First-principles data

We ran r2SCAN meta-GGA on Ni as an interstitial at the interface of SiO2 on Si(001), model with a dimer (1.69×10¹⁴ per cm²) (remark: another sort of site lies lower; energies inside the oxide are probably several eV too high; an idealized interface; this method failed its lab check) and found that its energy relative to the main interface site (as an interstitial, in the interior of Si) is 0.22 eV, its energy relative to the main interface site (as an interstitial, in the interface) is 0.00 eV, its energy relative to the main interface site (in place of O, in the interface) is -0.27 eV, its energy relative to the main interface site (as an interstitial, in the interior of SiO2) is 3.05 eV and its energy relative to the main interface site (in place of O, in the interior of SiO2) is 1.86 eV.

When NiGe(001)/Ge(001) interface with Si substituted for Ge (1.03×10¹⁴ cm⁻²) is calculated with r2SCAN meta-GGA (remark: the contact is strongly strained; an idealized interface; this method failed its lab check), the energy relative to the main interface site (in place of Ge, in the interior of Ge) is 0.41 eV, the energy relative to the main interface site (in place of Ge, in the seventh atomic layer of Ge) is 0.43 eV, the energy relative to the main interface site (in place of Ge, in the third atomic layer of Ge) is 0.38 eV, the energy relative to the main interface site (in place of Ge, in the first atomic layer of Ge) is 0.37 eV, the energy relative to the main interface site (in place of Ge, in the sixth atomic layer of NiGe) is 0.00 eV and the energy relative to the main interface site (in place of Ge, in the interior of NiGe) is 0.08 eV.

We ran r2SCAN meta-GGA on interfacial B_Si in the rough model of SiO2 on Si(001) (1.69×10¹⁴ cm⁻²) (remark: a nearly equal site gives another shift; energies inside the insulator are largely the cost of charging the slab; an idealized interface; this method failed its lab check) and found that its energy relative to the main interface site (in place of Si, in the interior of Si) is 0.02 eV, its energy relative to the main interface site (in place of Si, in the sixth atomic layer of Si) is 0.03 eV, its energy relative to the main interface site (in place of Si, in the third atomic layer of Si) is 0.09 eV, its energy relative to the main interface site (in place of Si, in the second atomic layer of Si) is 0.00 eV, its energy relative to the main interface site (in place of Si, in the first atomic layer of Si) is 0.36 eV and its energy relative to the main interface site (in place of Si, in the interior of SiO2) is 3.26 eV.

When Ti in place of Co at the interface of CoSi2(001) on Si(001), sevenfold (1.69×10¹⁴ per cm²) is calculated with HSE06 hybrid DFT (remark: another sort of site lies lower; the contact is strongly strained; a lone dopant may differ; an idealized interface; the same calculation in r2SCAN failed its lab check), the energy relative to the main interface site (as an interstitial, in the interface) is -1.59 eV, the energy relative to the main interface site (in place of Co, in the first atomic layer of CoSi2) is 0.00 eV and the energy relative to the main interface site (in place of Co, in the interior of CoSi2) is 0.70 eV.

When an interstitial H atom at the GaAs-on-Ge(110) interface (1.46×10¹⁴ cm⁻²) is calculated with HSE06 hybrid DFT (remark: another sort of site lies lower), the energy relative to the main interface site (as an interstitial, in the interface) is 0.00 eV.

We ran r2SCAN meta-GGA on Si→B substitution at the CoSi2(001)/Si(001) interface (0.5 ML Co model) (1.69×10¹⁴ cm⁻²) (remark: another sort of site lies lower; the contact is strongly strained; an idealized interface; this method failed its lab check) and found that its energy relative to the main interface site (in place of Si, in the interior of Si) is 0.25 eV, its energy relative to the main interface site (in place of Si, in the seventh atomic layer of Si) is 0.19 eV, its energy relative to the main interface site (in place of Si, in the third atomic layer of Si) is 0.12 eV, its energy relative to the main interface site (in place of Si, in the second atomic layer of Si) is 0.00 eV, its energy relative to the main interface site (in place of Si, in the first atomic layer of Si) is 0.18 eV and its energy relative to the main interface site (in place of Co, in the interior of CoSi2) is -0.32 eV.

We ran r2SCAN meta-GGA on Ge on (001)-oriented Si0.25Ge0.75 with Te occupying Ge or Si lattice sites at the interface (1.59×10¹⁴ cm⁻²) (remark: the alloy is an ordered stand-in) and found that its energy relative to the main interface site (in place of Ge, in the interior of Si0.25Ge0.75) is 0.03 eV, its energy relative to the main interface site (in place of Si, in the interior of Si0.25Ge0.75) is 0.04 eV, its energy relative to the main interface site (in place of Si, in the sixth atomic layer of Si0.25Ge0.75) is 0.04 eV, its energy relative to the main interface site (in place of Si, in the third atomic layer of Si0.25Ge0.75) is 0.00 eV, its energy relative to the main interface site (in place of Ge, in the third atomic layer of Si0.25Ge0.75) is 0.02 eV and its energy relative to the main interface site (in place of Ge, in the first atomic layer of Si0.25Ge0.75) is 0.00 eV.

When O in place of As at the interface of AlAs on GaAs(001) (1.56×10¹⁴ per cm²) is calculated with r2SCAN meta-GGA (remark: a nearly equal site gives another shift), the energy relative to the main interface site (in place of As, in the interior of GaAs) is 1.02 eV, the energy relative to the main interface site (in place of As, in the seventh atomic layer of GaAs) is 1.02 eV, the energy relative to the main interface site (in place of As, in the third atomic layer of GaAs) is 1.04 eV, the energy relative to the main interface site (in place of As, in the first atomic layer of GaAs) is 0.07 eV, the energy relative to the main interface site (in place of As, in the second atomic layer of AlAs) is 0.00 eV and the energy relative to the main interface site (in place of As, in the interior of AlAs) is 0.03 eV.

When O as an interstitial at the interface of NiSi(100) on Si(111) (1.3×10¹⁴ per cm²) is calculated with HSE06 hybrid DFT (remark: another sort of site lies lower; the contact is strongly strained; an idealized interface; the same calculation in r2SCAN failed its lab check), the energy relative to the main interface site (as an interstitial, in the interior of Si) is 0.36 eV, the energy relative to the main interface site (as an interstitial, in the interface) is 0.00 eV and the energy relative to the main interface site (as an interstitial, in the interior of NiSi) is 2.79 eV.

We ran r2SCAN meta-GGA on Pt2Si(001)/Si(001) interface with B substituted for Si (1.69×10¹⁴ cm⁻²) (remark: the contact is strongly strained; an idealized interface; this method failed its lab check) and found that its energy relative to the main interface site (in place of Si, in the interior of Si) is 0.42 eV, its energy relative to the main interface site (in place of Si, in the seventh atomic layer of Si) is 0.30 eV, its energy relative to the main interface site (in place of Si, in the third atomic layer of Si) is 0.06 eV, its energy relative to the main interface site (in place of Si, in the second atomic layer of Si) is 0.07 eV, its energy relative to the main interface site (in place of Si, in the first atomic layer of Si) is 0.00 eV and its energy relative to the main interface site (in place of Si, in the interior of Pt2Si) is 1.27 eV.

When C in place of Ge or Si at the interface of C49-TiSi2(010) on Si0.5Ge0.5(001) (1.62×10¹⁴ per cm²) is calculated with HSE06 hybrid DFT (remark: another sort of site lies lower; a lone dopant may differ; an idealized interface; the same calculation in r2SCAN failed its lab check), the energy relative to the main interface site (in place of Ge, in the interior of Si0.5Ge0.5) is 0.75 eV, the energy relative to the main interface site (in place of Si, in the third atomic layer of Si0.5Ge0.5) is 0.40 eV, the energy relative to the main interface site (as an interstitial, in the interface) is -0.82 eV, the energy relative to the main interface site (in place of Si, in the first atomic layer of C49-TiSi2) is 0.00 eV and the energy relative to the main interface site (in place of Si, in the interior of C49-TiSi2) is 0.80 eV.

When NiSi2(110)/Si(110) interface with N substituted for Si (1.59×10¹⁴ cm⁻²) is calculated with r2SCAN meta-GGA (remark: another sort of site lies lower; a lone dopant may differ; an idealized interface; this method failed its lab check), the energy relative to the main interface site (as an interstitial, in the interface) is -1.02 eV, the energy relative to the main interface site (as an interstitial, in the interior of NiSi2) is 1.10 eV and the energy relative to the main interface site (in place of Si, in the interior of NiSi2) is 1.55 eV.

We ran r2SCAN meta-GGA on S in place of Si at the interface of TiSi(001) on Si(111) (1.95×10¹⁴ per cm²) (remark: the contact is strongly strained; a lone dopant may differ; an idealized interface; this method failed its lab check) and found that its energy relative to the main interface site (in place of Si, in the interior of Si) is 1.94 eV, its energy relative to the main interface site (in place of Si, in the sixth atomic layer of Si) is 1.88 eV, its energy relative to the main interface site (in place of Si, in the third atomic layer of Si) is 1.93 eV, its energy relative to the main interface site (in place of Si, in the second atomic layer of Si) is 1.58 eV, its energy relative to the main interface site (in place of Si, in the first atomic layer of Si) is 0.78 eV and its energy relative to the main interface site (in place of Si, in the first atomic layer of TiSi) is 0.00 eV.

We ran r2SCAN meta-GGA on Se in place of Ge or Si at the interface of C49-TiSi2(010) on Si0.5Ge0.5(001) (1.62×10¹⁴ per cm²) (remark: a lone dopant may differ; an idealized interface; this method failed its lab check) and found that its energy relative to the main interface site (in place of Si, in the interior of C49-TiSi2) is 2.63 eV.

When Fe impurity on the Ga site at the Pt(110)/β-Ga2O3(100) interface (1.89×10¹⁴ cm⁻²) is calculated with r2SCAN meta-GGA (remark: a nearly equal site gives another shift; an idealized interface; this method failed its lab check on Si and Ge), the energy relative to the main interface site (in place of Ga, in the interior of β-Ga2O3) is 0.33 eV, the energy relative to the main interface site (in place of Ga, in the sixth atomic layer of β-Ga2O3) is 0.34 eV, the energy relative to the main interface site (in place of Ga, in the fourth atomic layer of β-Ga2O3) is 0.47 eV and the energy relative to the main interface site (in place of Ga, in the first atomic layer of β-Ga2O3) is 0.00 eV.

When Y-for-Ni substitution at the NiSi0.5Ge0.5(10-1)/Si0.5Ge0.5(111) interface (1.88×10¹⁴ cm⁻²) is calculated with r2SCAN meta-GGA (remark: another sort of site lies lower; a lone dopant may differ; an idealized interface; this method failed its lab check), the energy relative to the main interface site (in place of Si, in the interior of Si0.5Ge0.5) is 2.87 eV, the energy relative to the main interface site (as an interstitial, in the interface) is -0.13 eV, the energy relative to the main interface site (in place of Ge, in the first atomic layer of NiSi0.5Ge0.5) is -0.08 eV, the energy relative to the main interface site (in place of Ni, in the second atomic layer of NiSi0.5Ge0.5) is 0.00 eV, the energy relative to the main interface site (in place of Ni, in the interior of NiSi0.5Ge0.5) is 2.05 eV and the energy relative to the main interface site (in place of Ge, in the interior of NiSi0.5Ge0.5) is 1.12 eV.